Simulation summary

At the GGA-PBEsol level, InSnSb(112̄0) surface [P6₃mc, no. 186] (8.5 Å thin film) shows an E_vac − EF of 4.12 eV.

At the GGA-PBEsol level, Ni₅Ge(100) surface [Cmmm, no. 65] (3.5 Å thin film) shows a surface energy σ of 2.32 J/m2.

At the GGA-PBEsol level, HfB(100) surface [Cmcm, no. 63] (10.5 Å thin film) shows a surface energy σ of 3.07 J/m2.

According to MACE-MPA-0 (machine-learned potential), In replacing Au (In_Au) in CrPd₉Au₂ [P4/mmm, no. 123] (1 in every 4 substituted) (remark: not the ground state) has a substitutional energy of -1.59 eV.

According to r²SCAN+rVV10, H replacing O (H_O) (site 1 of 2) in 6H-BaRuO₃ [P6₃/mmc, no. 194] (1 in every 18 substituted) has an average DOS within approximately ±0.4 eV of the Fermi level of 0.609 states/eV per atom.

At the PET-MAD-S 1.6+D3(BJ) (machine-learned potential) level, K₂HgSnSe₄(001) surface [I4̄2m, no. 121] (10.4 Å thin film) shows a surface energy σ of 0.76 J/m2.

According to rev-vdW-DF2, Nb replacing W (Nb_W) (next to 3 Se and 3 Te) in TaW₃Se₆Te₂ [P6̄m2, no. 187] (1 in every 9 substituted) (remark: doubtful: it includes the strain energy of another functional's geometry) has a substitutional energy of -0.94 eV.

At the r²SCAN+SOC level, WSTe [F4̄3m, no. 216] shows an average DOS within approximately ±0.4 eV of the Fermi level of 0.572 states/eV per atom.

According to N12, In replacing Zn (In_Zn) in Rh₂Zn [I4/mmm, no. 139] (1 in every 9 substituted) (remark: doubtful: it includes the strain energy of another functional's geometry) has a substitutional energy of 0.12 eV.

At the HISS+SOC level, BiGaO₃(001) surface [P2₁/c, no. 14] (11.3 Å thin film) shows a calculated lowest direct band-gap energy E_dir of 4.464 eV.

At the rigid-ion Morse (force field) level, Ba₂CaO₃ [Immm, no. 71] shows a bulk elastic modulus of 68 GPa.

According to r²SCAN, Pt substituting for Ir in SrLaIr [P21/m] (1 in 8) has a substitutional energy of -1.10 eV.